First-principles data

Compound; Space group; Theory; Bulk modulus K [GPa]
TaVMoIr; F-43m; r2SCAN meta-GGA; 255